{"formula": "amorphous InGaZnO4 of low density (4.75 g/cm³)", "case": "In atom (neighbours O at 2.03, 2.10, 2.11 and 2.17 Å; nearest metal Zn at 2.95 Å; 2.18 Å from the defect) at an O vacancy (charge +1; the missing O was bonded to 3 In; nearest metals In at 2.2 Å, In at 2.3 Å, In at 3.0 Å, Zn at 3.2 Å and In at 3.7 Å)", "xc": "HSE06 on r2SCAN geometries", "remark": "not checked against measurements; a learned potential made the glass; this method's Ga and In couplings were 30 to 70% too small in two measured radicals; the isotropic part lacks core polarization; this form is never the stable one in HSE06", "¹¹⁵In hyperfine tensor average (A_xx + A_yy + A_zz)/3 [MHz]": 1588, "¹¹⁵In hyperfine coupling tensor principal component (smallest in magnitude) [MHz]": 1553, "second-strongest principal hyperfine coupling to the indium-115 nucleus [MHz]": 1554, "strongest principal hyperfine coupling to the indium-115 nucleus [MHz]": 1658}